First-principles data

According to r2SCAN, an O atom (bonded to 4 Zn; 3.55 Å from the defect) at an O vacancy (charge +2; the missing O was bonded to 2 Ga and 1 Zn; nearest metals Zn at 2.6 Å, Ga at 3.0 Å, Zn at 3.1 Å, Ga at 3.1 Å and In at 3.1 Å) in amorphous In-Ga-Zn oxide (In:Ga:Zn = 1:1:4) (remark: not checked against measurements; a learned potential made the glass; includes a lasting rearrangement of the glass; without the cell's charged background, about 0.2 eV higher per unit of positive charge; with the core hole its sign may differ) has an initial-state oxygen 1s core-electron binding energy minus its mean value in the film without defects of -0.31 eV and an O 1s binding energy shift in the initial-state approximation, relative to the same atom without the defect of 0.04 eV.
According to B3LYP-D4/C-PCM, the attack of water on Si(OH)₃-OAl(OH)₂(H₂O) (a cluster representing aluminum silicate) that breaks the Si–O bond in aqueous solution (extra explicit H2O: 3, medium: pure water, mechanism: associative) (remark: this method missed its lab check; the metal has fewer neighbors than in many solids, so may react far more easily than its film; the metal may hold too few waters; forms with a further bridge, which can be much lower, were left out) has a Gibbs free energy rise ΔG (25 °C, between the two barrier-defining points of ωB97M-V) of 100.7 kJ mol⁻¹.
At the PBEsol level, In-doped rocksalt AlN with 4.17% of the cation sites substituted (fully relaxed, single Al₄₆In₂N₄₈ SQS) (remark: the same calculation in r2SCAN+rVV10 missed its lab check) shows a relative energy with respect to the wurtzite phase of 266.5 meV per formula unit.
According to optB88-vdW on rev-vdW-DF2 geometries, an ordered monolayer of the carboxylic acid C12H22O2 (R-COOH → RCOO* + ½ H2, R = undec-10-enyl) on bare Cu(111) (3.64 molecules per nm², 1 per cell) (remark: not checked against measurements; noisy by about 0.05 eV) has a φ (uncoated substrate) of 5.08 eV.
According to r2SCAN ΔSCF on HSE06 geometries, an O atom (bonded to 2 Si at 1.64 to 1.65 Å with an angle of 152°; 1.6 Å from the defect's centre; 0.1 Å into the Si from the Si/SiO2 interface at the channel's lower face) at a Si dangling bond (backed by two Si and one O) (charge 0; spin moment 1 μB; 0.6 Å into the Si from the Si/SiO2 interface at the channel's lower face) in a stack of HfO2/SiO2 on Si(001) (model 2) (remark: atoms' shifts narrowly missed their lab check; one small model of the interface; the mean of any spin-split line) has an O 1s core-level shift (CLS) referenced to the same atom in the defect-free cell of -0.08 eV.
At the TASK level, an O vacancy with added H near the interface of SiO2 on the polar faces of 4H-SiC (0.9 Å inside the amorphous SiO₂ layer from interface 1, which it forms with the Si face ((0001)) of 4H-SiC) (remark: one site in one model; the passivant doesn't stay bonded at the defect; the same calculation in HSE06 missed its lab check) shows a Fermi level above the 4H-SiC VBM at which charge states +1 and 0 have equal formation energy of 1.48 eV and a Fermi level above the 4H-SiC VBM at which charge states 0 and -1 have equal formation energy of 2.23 eV.
At the HSE06 on r2SCAN+rVV10 geometries level, monolayer ZrS2 on a polar monolayer of α-In2Se3-type Ga2Se3 (1×1 on 1×1 cells, the polar layer strained to fit, the polar layer's dipole away from ZrS2, which lies on its sixfold side) (remark: not checked against measurements) shows a calculated Eg of 1.29 eV.
According to r2SCAN, an O atom (neighbours Ga at 1.85 Å (which has 3 O), Zn at 1.94 Å (4 O), In at 2.12 Å (6 O); 2.89 Å from the defect) at an O vacancy (charge 0; the missing O was bonded to 1 In, 1 Ga and 1 Zn; nearest metals Ga at 1.6 Å, In at 1.8 Å, Zn at 1.9 Å, Zn at 3.1 Å and Zn at 3.1 Å) in low-density amorphous structure of InGaZnO₄ at 5.53 grams per cubic centimetre (remark: such values missed their lab check; a learned potential made the glass; includes a lasting rearrangement of the glass; the sign means little, as η is near 1) has a ¹⁷O NMR quadrupolar coupling parameter C_Q of 4.32 MHz and an electric-field-gradient (EFG) asymmetry η of 0.88.
According to ωB97M-V/C-PCM//B3LYP-D4, the aqueous cleavage of the Si-F bond of Si(SiH3)3-F (a cluster model of silicon after a halogen's etch) by OH⁻ (2 further explicit waters, etchant at 1 mol/L, associative path) (remark: this method missed its lab check; rough, as its top isn't a saddle) has a ΔG‡ at 25 °C (maximum rise in G from the reactants or any prior minimum) of 39.7 kJ mol⁻¹ and a per-bond log10 TST rate (rate in s⁻¹) for 1 M etchant at T = 25 °C of 5.8.
At the CCSD(T)//ωB97X-D3(BJ) level, the gas-phase dissociative ionization e⁻ + BMe3(NH3) → BMe2(NH3) + CH3⁺ + 2 e⁻ (remark: not checked against measurements) shows a 0 K thermochemical threshold energy of 13.95 eV.
At the LDA level, SrTiO₃ (perovskite) ((111) film clamped to the lattice of SrRuO3, space group C2/c, pseudocubic axes a ≤ b ≤ c, single domain at 0 K and fixed strain) (remark: the same calculation in r2SCAN+rVV10 missed its lab check; functionals disagree on whether it's polar; its symmetry isn't settled; omits the quantum motion that keeps real SrTiO3 non-polar) shows an out-of-plane dielectric constant between fields of ±1 MV/cm of 281, a change in out-of-plane polarization from 0 to 1 MV/cm of 24.81 μC cm⁻² and an energy density ∫E dP on charging to 1 MV/cm along the surface normal of 6.56 J/cm³.
According to r2SCAN, interstitial Au in TiAlN₂ (space group I4₁/amd) (ordered phase of the alloy) (remark: not checked against measurements) has an E_sol(Au) vs. bulk Au of 12.13 eV.
According to r2SCAN+rVV10, a free-standing (001) film of 6 cation layers cut from polar orthorhombic (Pca21) ZrO2 (polar axis c, with 2 × (OH⁻ added on the positive face and H⁺ added on the negative face) per 27 Å² cell, faces named by its polarization as cut) (remark: not checked against measurements; the film left that phase as it relaxed, and what it became depends on the search) has an effective CN in cation plane 1, counted from the surface toward which the polarization points of 6.2, an effective CN in cation plane 2, counted from the surface toward which the polarization points of 6.6, an effective CN in cation plane 3, counted from the surface toward which the polarization points of 6.7, an effective CN in cation plane 4, counted from the surface toward which the polarization points of 6.7, an effective CN in cation plane 5, counted from the surface toward which the polarization points of 6.6 and an effective CN in cation plane 6, counted from the surface toward which the polarization points of 6.1.
According to rev-vdW-DF2, the dissociation of adsorbed CH₃N(C)CH₂CN(CH₂)CH₃ into adsorbed CH₃N(C)CH₂CN(CH)CH₃ and H on Ni(111) (remark: not checked against measurements) has a reaction energy at infinite separation of the adsorbed species of -0.06 eV.
At the rev-vdW-DF2 level, the elementary step Ta(NH₃)F₅* → Ta(NH₂)(HF)F₄* on the N termination of ε-TaN(101̄1) (remark: this method missed its lab check; the barrier may be far too high, as the path may not begin at the reactant's lowest pose; only an estimate, as no saddle converged) shows an activation energy (Ea) relative to the adsorbed reactant state of 2.50 eV.
At the PBE0-D3(BJ) on r2SCAN+rVV10 geometries level, one CH4 molecule in p-OSG (SiCOH) with 2 CH3 per 3 Si (cell composition Si₂₇C₁₈O₄₅H₅₄) (most stable site in a single supercell, center 2.91 Å from the nearest unperturbed host atom, shortest guest–host distance d(H–H) = 2.51 Å) (remark: not checked against measurements; the glass is a bond-switching model) shows a solution energy (relative to the free gas, negative if bound) of -0.25 eV.
At the ωB97M-V//ωB97X-D3(BJ) level, the gas-phase dissociation Mo(cod)⁺ → Mo + cod⁺ (cod: 1,5-cyclooctadiene) (remark: not checked against measurements; a ground state's spin is unsure) shows a dissociation energy at 0 K of 4.04 eV.
According to RPBE//r2SCAN+rVV10, the reaction AcOH → OAc* + H* (by O-H scission; AcOH = acetic acid) on bare (111) face of platinum (1.07 nm² periodic slab model) (remark: not checked against measurements; its electronic state is in doubt) has a ΔE_rxn (separated reactants → adsorbed products) of 0.32 eV.
According to rev-vdW-DF2, an ordered monolayer of the carboxylic acid C13H10O2 (R-COOH → RCOO* + H*, R = biphenyl-4-yl, H* on a surface anion) on bare α-Al2O3(0001) (2.56 molecules per nm², 1 per cell) has a mean number of adsorbate–substrate bonds of 2 per molecule and a mean O_ads–Al_surf bond length of 1.88 Å.
According to r2SCAN+rVV10//rev-vdW-DF2, the reaction Ti(C2H5)CpCl2* → TiCpCl2* + C2H5* on Al-terminated γ-TiAl(110) (remark: the same calculation in rev-vdW-DF2 missed its lab check; the energy of spin polarization is rev-vdW-DF2's; the program warned about an electronic state; the barrier may be far too high, as the path may not begin at the reactant's lowest pose; the slab's lower magnetic state isn't used) has an activation energy (Ea) relative to the adsorbed reactant state of 1.42 eV.
According to PBEsol at r2SCAN's lattice, Si on the C site complexed with a Ti atom occupying a Si lattice site in 4H-SiC (space group P6₃mc) (4H polytype, charge -1, Cs but nearly C3v symmetry, atom: the defect's Si, with 3 Si and 1 Ti as neighbours) has an ωE (stiffest axis, all other atoms clamped) of 454 cm⁻¹.
According to r2SCAN ΔSCF on r2SCAN+rVV10 geometries, a C atom (bonded to 3 H and O; one of 3 alike) of intact adsorbed SiPh(OMe)3 on monoclinic HfO₂(1̄11) hydroxylated to 2.3 bridged and 2.3 terminal OH groups/nm² (coverage = 0.76/nm2) (remark: not checked against measurements) has a core-level C 1s binding-energy shift (relative to C bonded to 3 H and O in gaseous SiPh(OMe)3) of -0.93 eV, an initial-state part of the C 1s shift (relative to C bonded to 3 H and O in gaseous SiPh(OMe)3) of 0.33 eV and a final-state (screening) part of the C 1s shift (relative to C bonded to 3 H and O in gaseous SiPh(OMe)3) of -1.26 eV.
At the PBEsol ΔSCF on r2SCAN+rVV10 geometries level, a surface Ru atom (bonded to 6 Al and 4 Ru, and to Br of the adsorbate; 0.1 Å above the adsorbate-free surface's top heavy atom; one of 2 alike) beside intact adsorbed SiBr4 on pristine RuAl(110) (coverage = 1.00/nm2) (remark: its lab check passed, but had no case like this; its calibration, in a metal, may not carry over; at best metastable, as a reacted form is lower) shows a Ru 3d5/2 core-level binding energy (CLBE, Fermi-level reference, aligned to one measured peak) of 278.71 eV.
At the B3LYP-D4/C-PCM level, the first intermediate in the aqueous cleavage of the Si-N bond of Si(NH2)2F-NHSiH3 (a cluster model of silicon nitride) by F⁻ (4 further explicit waters, etchant at 1 mol/L, associative path; at this point: adduct) shows a Si(central)–N(leaving) bond length of 1.764 Å, a new Si–O bond length of 1.872 Å and an angle θ between the newly formed bond and the bond to the leaving group (LG) of 91 degrees.